Simulation summary

Task: estimate the DD-PBE0 + transition-state theory with r2SCAN prefactors result for interstitial O in amorphous In-Ga-Zn oxide (In:Ga:Zn = 2:3:1) (mean over sites) (remark: a learned potential made the glass; not checked against measurements; it may sooner change its charge at most sites; a lower hop is often missed).
Answer: log10(rate/s⁻¹) of O-O bond migration to a new O pair, lowest barrier, q = 0, T = 100 °C -7.4, log10(rate/s⁻¹) of O-O bond migration to a new O pair, lowest barrier, q = 0, T = 250 °C -1.6 and log10(rate/s⁻¹) of O-O bond migration to a new O pair, lowest barrier, q = 0, T = 400 °C 1.7

Task: estimate the DD-PBE0 + transition-state theory with r2SCAN prefactors result for interstitial O in non-crystalline In2O3 (site average) (remark: a learned potential made the glass; not checked against measurements; it may sooner change its charge at most sites; a lower hop is often missed).
Answer: log10(rate/s⁻¹) of O-O bond migration to a new O pair, lowest barrier, q = 0, T = 100 °C -5.2, log10(rate/s⁻¹) of O-O bond migration to a new O pair, lowest barrier, q = 0, T = 250 °C 0.0 and log10(rate/s⁻¹) of O-O bond migration to a new O pair, lowest barrier, q = 0, T = 400 °C 2.9

Q: What does r2SCAN + transition-state theory give for an O vacancy with two H inside, in non-crystalline InGaZnO4 (site average) (remark: a learned potential made the glass; not checked against measurements)?
A: The log10 of the rate per second for two H on metal sites converting to one H on metal and a hydroxyl, lowest-barrier path, charge 0, at 100 °C is -1.8 and the log10 of the rate per second for two H on metal sites converting to one H on metal and a hydroxyl, lowest-barrier path, charge 0, at 250 °C is 2.5.

Task: estimate the DD-PBE0 + transition-state theory with r2SCAN prefactors result for O-site vacancy in 1:2 In:Ga amorphous oxide (cation atomic ratio) (site average) (remark: a learned potential made the glass; not checked against measurements; leaves out hops that are too fast for the theory, which lowers the mean).
Answer: lg(k/s⁻¹) of lowest-barrier vacancy hopping at 100 °C in charge state +2 2.3, lg(k/s⁻¹) of lowest-barrier vacancy hopping at 250 °C in charge state +2 5.2 and lg(k/s⁻¹) of lowest-barrier vacancy hopping at 400 °C in charge state +2 6.9

Q: What does HSE06 + transition-state theory with r2SCAN prefactors give for an interstitially incorporated N2 molecule in amorphous indium-zinc oxide (In:Zn molar ratio of 5:1) (averaged over sites neighbouring voids) (remark: a learned potential made the glass; not checked against measurements; a lower hop is often missed; one hop doesn't show how mobile it is)?
A: The common logarithm of the N2 jump rate over the lowest barrier, per second, 100 °C, charge state 0 is -11.4, the common logarithm of the N2 jump rate over the lowest barrier, per second, 250 °C, charge state 0 is -4.5 and the common logarithm of the N2 jump rate over the lowest barrier, per second, 400 °C, charge state 0 is -0.7.

Task: estimate the HISS + transition-state theory with r2SCAN prefactors result for interstitial hydrogen in amorphous indium niobium oxide (In:Nb = 5:1) (site average) (remark: a learned potential made the glass; not checked against measurements; only 4 of 12 sites gave a value; in r2SCAN it would probably ionise first at some sites).
Answer: common logarithm of the jump frequency in s⁻¹, lowest-barrier step from H on a metal to a hydroxyl group, charge -1, 100 °C -0.4, common logarithm of the jump frequency in s⁻¹, lowest-barrier step from H on a metal to a hydroxyl group, charge -1, 250 °C 3.5 and common logarithm of the jump frequency in s⁻¹, lowest-barrier step from H on a metal to a hydroxyl group, charge -1, 400 °C 5.7

Q: What does DD-PBE0 + transition-state theory with r2SCAN prefactors give for a single H trapped at an O vacancy in amorphous In–Y–O with an In:Y cation ratio of 5:1 (site average) (remark: a learned potential made the glass; not checked against measurements; in r2SCAN it would probably ionise first at some sites)?
A: The lg(k/s⁻¹) for the lowest-barrier H jump from metal to metal at 100 °C in charge state +1 is -4.6, the lg(k/s⁻¹) for the lowest-barrier H jump from metal to metal at 250 °C in charge state +1 is 0.6 and the lg(k/s⁻¹) for the lowest-barrier H jump from metal to metal at 400 °C in charge state +1 is 3.5.

Q: What does HISS + transition-state theory with r2SCAN prefactors give for interstitial H in amorphous Sn-Zn oxide (Sn:Zn = 1:1) (mean over sites) (remark: a learned potential made the glass; not checked against measurements; in r2SCAN it would probably ionise first at some sites)?
A: The lg(k/s⁻¹) for the lowest-barrier H jump from metal to metal at 100 °C in charge state -1 is -1.2, the lg(k/s⁻¹) for the lowest-barrier H jump from metal to metal at 250 °C in charge state -1 is 2.9 and the lg(k/s⁻¹) for the lowest-barrier H jump from metal to metal at 400 °C in charge state -1 is 5.2.

Q: What does HISS + transition-state theory with r2SCAN prefactors give for an O vacancy filled by one H in amorphous In-Hf-Zn oxide, In:Hf:Zn atomic ratio 3:1:2 (site average) (remark: a learned potential made the glass; not checked against measurements)?
A: The lg(k/s⁻¹) for the lowest-barrier H jump from metal to metal at 100 °C in charge state +1 is -4.1, the lg(k/s⁻¹) for the lowest-barrier H jump from metal to metal at 250 °C in charge state +1 is 0.9 and the lg(k/s⁻¹) for the lowest-barrier H jump from metal to metal at 400 °C in charge state +1 is 3.7.

Q: What does HISS + transition-state theory with r2SCAN prefactors give for interstitial H in amorphous In-Al oxide (In:Al = 2:1) (mean over sites) (remark: a learned potential made the glass; not checked against measurements; only 6 of 12 sites gave a value; in r2SCAN it would probably ionise first at most sites; a larger cell would probably lower r2SCAN's barrier at some sites)?
A: The common logarithm of the jump frequency in s⁻¹, lowest-barrier step from H on a metal to a hydroxyl group, charge -1, 100 °C is -2.5, the common logarithm of the jump frequency in s⁻¹, lowest-barrier step from H on a metal to a hydroxyl group, charge -1, 250 °C is 1.9 and the common logarithm of the jump frequency in s⁻¹, lowest-barrier step from H on a metal to a hydroxyl group, charge -1, 400 °C is 4.5.

Task: estimate the HISS + transition-state theory with r2SCAN prefactors result for an interstitial O2 in amorphous InGaZnO_x (In:Ga:Zn = 1:4:1) (averaged over sites neighbouring voids) (remark: a learned potential made the glass; not checked against measurements; it may sooner change its charge at most sites; a lower hop is often missed; one hop doesn't show how mobile it is).
Answer: common logarithm of the O2 jump rate over the lowest barrier, per second, 100 °C, charge state 0 -19.2, common logarithm of the O2 jump rate over the lowest barrier, per second, 250 °C, charge state 0 -10.2 and common logarithm of the O2 jump rate over the lowest barrier, per second, 400 °C, charge state 0 -5.2

Task: estimate the r2SCAN + transition-state theory result for an O vacancy filled by one H in amorphous In-Sn-Zn oxide, In:Sn:Zn atomic ratio 4:1:1 (site average) (remark: a learned potential made the glass; not checked against measurements; in r2SCAN it would probably ionise first at some sites).
Answer: lg(k/s⁻¹) for the lowest-barrier H jump from metal to metal at 100 °C in charge state +1 -6.8, lg(k/s⁻¹) for the lowest-barrier H jump from metal to metal at 250 °C in charge state +1 -1.1 and lg(k/s⁻¹) for the lowest-barrier H jump from metal to metal at 400 °C in charge state +1 2.1

Task: estimate the HSE06 (relaxed in HSE06) + transition-state theory with r2SCAN prefactors result for interstitial Cl in amorphous In-Ga-Zn oxide (In:Ga:Zn = 2:1:2) (mean over sites) (remark: a learned potential made the glass; not checked against measurements; a lower hop is often missed; one hop doesn't show how mobile it is).
Answer: log10(rate/s⁻¹) of the lowest-barrier Cl hop to a new site, q = -1, T = 100 °C -5.1, log10(rate/s⁻¹) of the lowest-barrier Cl hop to a new site, q = -1, T = 250 °C 0.1 and log10(rate/s⁻¹) of the lowest-barrier Cl hop to a new site, q = -1, T = 400 °C 3.0

Task: estimate the DD-PBE0 + transition-state theory with r2SCAN prefactors result for interstitial hydrogen in amorphous indium gallium zinc oxide (In:Ga:Zn = 1:2:1) (site average) (remark: a learned potential made the glass; not checked against measurements; leaves out hops that are too fast for the theory, which lowers the mean).
Answer: log10 proton hopping rate [s⁻¹], lowest-E_a jump to a neighboring O, charge +1, 400 °C 7.4

Task: estimate the HSE06 (relaxed in HSE06) + transition-state theory with r2SCAN prefactors result for interstitial H in amorphous In-Sn oxide (In:Sn = 5:1) (mean over sites) (remark: a learned potential made the glass; not checked against measurements; in r2SCAN it would probably ionise first at most sites; a larger cell would probably lower r2SCAN's barrier at some sites).
Answer: lg(k/s⁻¹) for the lowest-barrier H jump from metal to metal at 100 °C in charge state -1 2.4, lg(k/s⁻¹) for the lowest-barrier H jump from metal to metal at 250 °C in charge state -1 5.6 and lg(k/s⁻¹) for the lowest-barrier H jump from metal to metal at 400 °C in charge state -1 7.4

Task: estimate the r2SCAN + transition-state theory result for interstitial chlorine in amorphous indium zinc oxide (In:Zn = 1:1) (site average) (remark: a learned potential made the glass; not checked against measurements; a lower hop is often missed; one hop doesn't show how mobile it is).
Answer: log10(rate/s⁻¹) of the lowest-barrier Cl hop to a new site, q = -1, T = 100 °C -3.6, log10(rate/s⁻¹) of the lowest-barrier Cl hop to a new site, q = -1, T = 250 °C 1.1 and log10(rate/s⁻¹) of the lowest-barrier Cl hop to a new site, q = -1, T = 400 °C 3.6

Task: estimate the r2SCAN + transition-state theory result for oxygen vacancy in amorphous indium–gallium–zinc oxide (In:Ga:Zn atomic ratio 2:1:1) (site average) (remark: a learned potential made the glass; not checked against measurements; leaves out hops that are too fast for the theory, which lowers the mean).
Answer: lg(k/s⁻¹) of lowest-barrier vacancy hopping at 250 °C in charge state +2 7.1 and lg(k/s⁻¹) of lowest-barrier vacancy hopping at 400 °C in charge state +2 8.4

Q: What does HSE06 + transition-state theory with r2SCAN prefactors give for interstitial O in amorphous In-Ga-Zn oxide (In:Ga:Zn = 4:2:3) (mean over sites) (remark: a learned potential made the glass; not checked against measurements; it may sooner change its charge at some sites; a lower hop is often missed)?
A: The log10 of the lowest-barrier hop rate per second, charge -2, spare oxide ion moving on, at 100 °C is 4.5, the log10 of the lowest-barrier hop rate per second, charge -2, spare oxide ion moving on, at 250 °C is 6.9 and the log10 of the lowest-barrier hop rate per second, charge -2, spare oxide ion moving on, at 400 °C is 8.2.